Within r2SCAN, AmCrB4 (No. 65) is found to have a magnetization M of 0.00 μB/atom.
Cs4Si5P4S6 (No. 82) was studied in HSE06, where its calculated Eg^dir equals 2.46 eV.
MgV2B6 (R-3m) was studied in r2SCAN, where its magnetization M equals 0.00 μB/atom.
Within r²SCAN+rVV10, Lu3H2Te3F (No. 189) is found to have a magnetization M of 0.00 μB/atom.